Computed values

We ran r²SCAN on substitutional silicon on the hafnium site next to substitutional silicon on the hafnium site in monoclinic HfO2 (P2_1/c, #14) (charge -2) and found that its Q_O (Bader, single atom at r = 1.5 Å from the defect centre) is -1.51 e, its Q_O (Bader, single atom at r = 1.9 Å from the defect centre) is -1.48 e, its Q_O (Bader, single atom at r = 2.0 Å from the defect centre) is -1.45 e, its Q_O (Bader, single atom at r = 2.3 Å from the defect centre) is -1.45 e, its Q_Hf (Bader, single atom at r = 2.7 Å from the defect centre) is 2.63 e and its Q_O (Bader, single atom at r = 3.0 Å from the defect centre) is -1.50 e.

We ran r2SCAN on r2SCAN+rVV10 geometries on an O atom (in C4H10InO3; bonded to O and C) of the adsorbed product of the step O-InEt2* + O3 → O-InEt(OOOEt)* (earlier: InEt3 binds at O-H and loses Et as C2H6) on (101)-oriented α-cristobalite SiO2 with a single-silanol surface concentration of 4.9 × 10¹⁴ cm⁻² (coverage 0.61 per nm²) (remark: the product may have lower forms) and found that its atoms-in-molecules (AIM) charge on O in the ground state is -0.61 e, its QTAIM charge of O in the presence of the core hole, including the hole's charge is -0.36 e and its change in adsorbate Bader electron population from the ground state to the core-hole state (overestimates electron transfer) is 0.12.

We ran r2SCAN on r2SCAN+rVV10 geometries on an O atom (in ClMoO2; bonded to Mo, and to 2 Mo of the surface) of the adsorbed product of the step MoO2Cl2 → MoO2Cl* + Cl* on Mo(110) slab with a p(2×1) array of O adatoms in threefold-coordinated hollows (½ monolayer) (coverage 0.89 per nm²) (remark: the product may have lower forms) and found that its atoms-in-molecules (AIM) charge on O in the ground state is -1.02 e, its QTAIM charge of O in the presence of the core hole, including the hole's charge is -0.73 e and its change in adsorbate Bader electron population from the ground state to the core-hole state (overestimates electron transfer) is 0.83.

We ran r²SCAN on Si on Y's site next to a vacancy of O in cubic Y2O3 (Ia-3) (charge +3, on the Y site with 6 O at 2.25 to 2.33 Å, atom: O with 1 Si at 1.67 Å and 3 Y at 2.37 to 2.94 Å, 1.7 Å from the defect) and found that its QTAIM atomic charge of O in the ground state is -1.60 e and its change in O Bader charge relative to the perfect crystal is -0.13 e.

We ran r²SCAN on an oxygen monovacancy next to substitutional tantalum on the hafnium site in ordered Hf0.5Zr0.5O2 (Pc, #7) (polar orthorhombic phase, Hf and Zr in alternate (001) planes, charge -1, on the O site with 2 Hf at 2.12 to 2.24 Å and 2 Zr at 2.15 to 2.26 Å) (remark: the vacancy's electrons may be shared out unevenly) and found that its Q_O (Bader, single atom at r = 4.1 Å from the defect centre) is -1.32 e and its Q_O (Bader, single atom at r = 4.3 Å from the defect centre) is -1.34 e.

We ran r²SCAN on substitutional zinc on the copper site next to substitutional sodium on the copper site in cuprite Cu2O (charge -1) and found that its mean Bader charge per atom for 2 O atoms lying 1.7 Å from the defect center is -1.16 e, its mean Bader charge per atom for 2 Cu atoms lying 2.9 Å from the defect center is 0.53 e, its mean Bader charge per atom for 2 Cu atoms lying 3.0 Å from the defect center is 0.51 e, its Q_O (Bader, single atom at r = 3.0 Å from the defect centre) is -1.13 e, its Q_Cu (Bader, single atom at r = 3.1 Å from the defect centre) is 0.52 e and its Q_O (Bader, single atom at r = 3.1 Å from the defect centre) is -1.13 e.

We ran r²SCAN on the bound O–vacancy pair, with the vacancy on the C site, in C2SiTi3 (P6_3/mmc, #194) (O next to 6 Ti) and found that its O Bader charge is -1.42 e and its QTAIM atomic basin volume of O is 10.4 Å^3.

When an O atom (bonded to C and Al, and to W of the surface) of intact adsorbed AlMe2(OiPr) on bare W(110) slab (coverage 0.88 per nm²) is calculated with r2SCAN on r2SCAN+rVV10 geometries (remark: at best metastable, as a reacted form is lower), the atoms-in-molecules (AIM) charge on O in the ground state is -1.34 e, the QTAIM charge of O in the presence of the core hole, including the hole's charge is -0.83 e and the change in adsorbate Bader electron population from the ground state to the core-hole state (overestimates electron transfer) is 0.66.

When an O atom (in C5HF6O2; bonded to C) of reacted hexafluoroacetylacetone (enol) (split into C5HF6O2 (on Zn) and H (on O)) on hydroxylated wurtzite ZnO(10-10) bearing terminal OH, bridging OH and H2O at 3.0, 3.0 and 3.0 per nm² respectively (coverage 0.75 per nm²) is calculated with r2SCAN on r2SCAN+rVV10 geometries (remark: other products may be lower), the atoms-in-molecules (AIM) charge on O in the ground state is -1.19 e, the QTAIM charge of O in the presence of the core hole, including the hole's charge is -0.73 e and the change in adsorbate Bader electron population from the ground state to the core-hole state (overestimates electron transfer) is 0.15.

We ran r²SCAN on substitutional zirconium on the scandium site next to substitutional fluorine on the oxygen site in cubic O3Sc2 (Ia-3, #206) (charge 0, on the Sc site with 6 O at 2.08 to 2.16 Å) and found that its Q_O (Bader, single atom at r = 4.4 Å from the defect centre) is -1.38 e, its Q_Sc (Bader, single atom at r = 4.4 Å from the defect centre) is 2.00 e, its Q_Sc (Bader, single atom at r = 4.5 Å from the defect centre) is 1.94 e and its Q_O (Bader, single atom at r = 4.6 Å from the defect centre) is -1.37 e.

When Ge on La's site next to N on O's site in hexagonal La2O3 (P-3m1) (charge 0, on the O site with 4 La at 2.37 to 2.45 Å, atom: O with 1 Ge at 1.81 Å and 3 La at 2.57 to 2.71 Å, 1.8 Å from the defect) is calculated with r²SCAN, the QTAIM atomic charge of O in the ground state is -1.35 e and the change in O Bader charge relative to the perfect crystal is 0.02 e.

When P on Si's site next to a vacancy of Si in ZrSiO4 (I41/amd) (charge -3, atom: O with 2 Zr at 1.91 to 1.99 Å, 1.8 Å from the defect) is calculated with r²SCAN, the QTAIM atomic charge of O in the ground state is -1.16 e and the change in O Bader charge relative to the perfect crystal is 0.32 e.

When a silicon-on-hafnium antisite defect next to substitutional nitrogen on the oxygen site in HfO4Si (I4_1/amd, #141) (charge -1) is calculated with r²SCAN, the O Bader charge averaged over 2 atoms of the type with the higher signed value among 2 types 2.9 Å from the defect center is -1.47 e, the mean Bader charge per atom for 2 O atoms lying 3.2 Å from the defect center is -1.48 e, the Q_Si (Bader, single atom at r = 3.2 Å from the defect centre) is 3.19 e, the mean Bader charge per atom for 2 O atoms lying 3.3 Å from the defect center is -1.47 e, the Q_Si (Bader, single atom at r = 3.4 Å from the defect centre) is 3.20 e and the mean Bader charge per atom for 2 O atoms lying 3.6 Å from the defect center is -1.47 e.

We ran r2SCAN on r2SCAN+rVV10 geometries on an O atom (in C2H6InO3; bonded to C and O) of the adsorbed product of the step O-InMe2* + O3 → O-InMe(CH2-OOOH)* (earlier: InMe3 binds at O-H and loses Me as CH4) on hydroxylated bixbyite In2O3(111) surface with 3.4 bridging OH groups per nm² (coverage 0.56 per nm²) (remark: the product may have lower forms; less sure, as electrons probably drifted into a level that the hole pulls down) and found that its QTAIM charge of O in the presence of the core hole, including the hole's charge is -0.34 e and its change in adsorbate Bader electron population from the ground state to the core-hole state (overestimates electron transfer) is 0.32.

We ran r²SCAN on substitutional nitrogen on the oxygen site next to substitutional magnesium on the aluminum site in α-Al2O3 (charge +2) and found that its Q_O (Bader, single atom at r = 2.7 Å from the defect centre) is -1.65 e, its Q_O (Bader, single atom at r = 2.8 Å from the defect centre) is -1.68 e, its Q_O (Bader, single atom at r = 2.9 Å from the defect centre) is -1.67 e, its Q_Al (Bader, single atom at r = 2.9 Å from the defect centre) is 2.49 e, its Q_O (Bader, single atom at r = 3.0 Å from the defect centre) is -1.67 e and its Q_O (Bader, single atom at r = 3.1 Å from the defect centre) is -1.65 e.

When Mg on Ga's site next to Si on Ga's site in beta-Ga2O3 (C2/m) (charge 0, on the Ga site with 6 O at 1.94 to 2.07 Å and the Ga site with 4 O at 1.84 to 1.87 Å, atom: O with 1 Si at 1.63 Å, 1 Ga at 1.87 Å and 1 Mg at 2.09 Å, 1.6 Å from the defect) is calculated with r²SCAN, the QTAIM atomic charge of O in the ground state is -1.52 e and the change in O Bader charge relative to the perfect crystal is -0.22 e.

When an added O atom (bonded to 5 Ti at 2.07 to 2.31 Å; in the electrode's outer plane) at O on N's site (in the electrode's outer plane) in a stack of O-enriched TiN(001)/monoclinic ZrO2(010)/TiN(001) heterostructure (O excess of 5.5 nm⁻²) is calculated with r²SCAN (remark: one small model of the interface), the oxygen net charge from Bader partitioning of the ground-state density is -1.36 e.

When substitutional yttrium on the zirconium site next to substitutional yttrium on the zirconium site in m-O2Zr (charge 0, atom: O with 1 O at 1.49 Å, 1 Zr at 2.21 Å and 1 Y at 2.23 Å, 2.2 Å from the defect) is calculated with r²SCAN, the QTAIM atomic charge of O in the ground state is -0.74 e and the change in O Bader charge relative to the perfect crystal is 0.56 e.

We ran r2SCAN on r2SCAN+rVV10 geometries on an O atom (in a molecule with no bond to the surface; bonded to S; accepting an H bond from O; one of 2 alike) of intact adsorbed MeSO3H on (OH + H)/Si(100)-(2×1) (one pair per dimer, all OH on one side of the row) (coverage 0.85 per nm²) (remark: the surface is metastable, as it has a lower form; at best metastable, as a reacted form is lower) and found that its atoms-in-molecules (AIM) charge on O in the ground state is -1.33 e, its QTAIM charge of O in the presence of the core hole, including the hole's charge is -0.74 e and its change in adsorbate Bader electron population from the ground state to the core-hole state (overestimates electron transfer) is 0.11.

When a surface O atom (bonded to H and Sn, and to Ga of the adsorbate; donating an H bond to O; 0.1 Å above the adsorbate-free surface's top heavy atom) beside the adsorbed product of the step O-GaMe2* + H2O → O-GaMe(OH)* + CH4 (earlier: GaMe3 binds at O-H and loses Me as CH4) on hydroxylated rutile SnO2(110) with terminal OH groups at 4.7 per nm² and bridging OH groups at 4.7 per nm² (coverage 0.78 per nm²) is calculated with r2SCAN on r2SCAN+rVV10 geometries (remark: the product may have lower forms), the atoms-in-molecules (AIM) charge on O in the ground state is -1.32 e and the QTAIM charge of O in the presence of the core hole, including the hole's charge is -0.84 e.

When an O atom (bonded to H and C, and to 2 Ta of the surface) of intact adsorbed hexafluoroacetylacetone (enol) on bare Ta(110) slab (coverage 0.81 per nm²) is calculated with r2SCAN on r2SCAN+rVV10 geometries, the atoms-in-molecules (AIM) charge on O in the ground state is -1.23 e, the QTAIM charge of O in the presence of the core hole, including the hole's charge is -0.82 e and the change in adsorbate Bader electron population from the ground state to the core-hole state (overestimates electron transfer) is 0.60.

When Cd on Mg's site in MgO (Fm-3m) (charge 0, atom: O with 5 Mg at 2.01 to 2.13 Å and 1 Cd at 2.23 Å, 2.2 Å from the defect) is calculated with r²SCAN, the QTAIM atomic charge of O in the ground state is -1.59 e and the change in O Bader charge relative to the perfect crystal is 0.08 e.

When an O atom (bonded to Mo; accepting an H bond from S; one of 2 alike) of intact adsorbed MoO2Cl2 on zinc-blende ZnS(110) with a monolayer of H2S (one per top-layer Zn) that is one-third dissociated to SH and H (coverage 0.82 per nm²) is calculated with r2SCAN on r2SCAN+rVV10 geometries (remark: the surface is metastable, as it has a lower form), the atoms-in-molecules (AIM) charge on O in the ground state is -0.86 e and the spread of the O 1s initial-state shifts across like atoms (highest minus lowest) is 0.11 eV.

We ran r²SCAN on substitutional yttrium on the germanium site next to substitutional fluorine on the oxygen site in α-quartz GeO2 (P3_121, #152) (charge 0, atom: O with 1 Ge at 1.71 Å and 1 Y at 2.08 Å, 2.1 Å from the defect) and found that its QTAIM atomic charge of O in the ground state is -1.29 e and its change in O Bader charge relative to the perfect crystal is -0.03 e.